Computed values

We ran hybrid DFT (HSE06) on NaZrS₂ (112̄0) [No. 166] (5.4 Å thick) (remark: doubtful: it includes the strain energy of another functional's geometry) and found that its surface formation energy is 0.69 J/m^2. When YNi₆Ge₆ (101̄1) [No. 191] (3.8 Å thick) is calculated with hybrid DFT (HSE06) (remark: doubtful: it includes the strain energy of another functional's geometry), the surface formation energy is 1.43 J/m^2. We ran DFT (PBEsol) on Sc₄ZrAg₅ (101) [No. 123] (9.9 Å thick) and found that its surface formation energy is 1.57 J/m^2. We ran PET-OMAD-S (machine-learned potential) on Y₂AuAg₃ (110) [No. 99] (5.2 Å thick) and found that its surface formation energy is 0.95 J/m^2. We ran DFT (PBEsol) on TiNb (001) [No. 129] (12.9 Å thick) and found that its surface formation energy is 1.71 J/m^2. When Hf₂CSe (112̄0) [No. 160] (8.4 Å thick) is calculated with DFT (r2SCAN), the surface formation energy is 2.12 J/m^2. When Ga₂Al₂NP₃ (112̄0) [No. 160] (9.2 Å thick) is calculated with DFT (PBEsol), the surface formation energy is 0.54 J/m^2. We ran SevenNet-l3i5 (machine-learned potential) on Y₂NiSi₂ (010) [No. 12] (8.3 Å thick) and found that its surface formation energy is 1.34 J/m^2. When Rh₂Pt (100) [No. 62] (8.1 Å thick) is calculated with AM05 (remark: doubtful: it includes the strain energy of another functional's geometry), the surface formation energy is 2.82 J/m^2. When HfPdGa₂ (100) [No. 62] (13.0 Å thick) is calculated with HSE12s+SOC (remark: doubtful: it includes the strain energy of another functional's geometry), the surface formation energy is 1.87 J/m^2. When the (11-20) surface of TaWMo2P4 [P3m1] (4.8 Å film) is calculated with PET-OMat-S (machine-learned potential), the surface formation energy is 2.09 J/m^2. When CaCuSb (112̄0) [No. 194] (6.6 Å thick) is calculated with r2SCAN+SOC, the surface formation energy is 0.98 J/m^2. We ran hybrid DFT (HSE06) on the (100) surface of ScPd2Cu [I4/mmm] (10.1 Å film) (remark: doubtful: it includes the strain energy of another functional's geometry) and found that its surface formation energy is 1.59 J/m^2. We ran PBEsol+D3(BJ) on SbP₅ (001) [No. 11] (16.3 Å thick) (remark: doubtful: it includes the strain energy of another functional's geometry) and found that its surface formation energy is 0.83 J/m^2. When zinc monoxide (100) [No. 62] (14.2 Å thick) is calculated with Tersoff (force field), the surface formation energy is 0.57 J/m^2. We ran HSE12 on WRu₃ (100) [No. 139] (7.6 Å thick) (remark: doubtful: it includes the strain energy of another functional's geometry) and found that its surface formation energy is 3.43 J/m^2. When the (001) surface of VMo2 [C2/m] (13.1 Å film) is calculated with DFT (r2SCAN), the surface formation energy is 2.99 J/m^2. We ran r2SCAN+SOC on AgInSn₃ (001) [No. 12] (5.8 Å thick) (remark: doubtful: it includes the strain energy of another functional's geometry) and found that its surface formation energy is 0.33 J/m^2. When the (11-20) surface of Pb4SnSeTe4 [R-3m] (6.7 Å film) is calculated with SOGGA (remark: doubtful: it includes the strain energy of another functional's geometry), the surface formation energy is 0.53 J/m^2. When TiAgAl₂ (110) [No. 99] (8.4 Å thick) is calculated with DFT (PBEsol), the surface formation energy is 1.38 J/m^2. When Ni3Sn-type UPt₃ (0001) (5.0 Å thick) is calculated with DFT (PBEsol), the surface formation energy is 1.56 J/m^2. We ran HISS on InAlSbAs (112̄0) [No. 156] (13.0 Å thick) (remark: doubtful: it includes the strain energy of another functional's geometry) and found that its surface formation energy is 0.57 J/m^2. We ran hybrid DFT (HSE06) on layered perovskite NaLaTiO₄ (100) (7.5 Å thick) and found that its surface formation energy is 0.86 J/m^2. When V₃GaC (110) [No. 63] (5.7 Å thick) is calculated with DFT (r2SCAN), the surface formation energy is 2.88 J/m^2.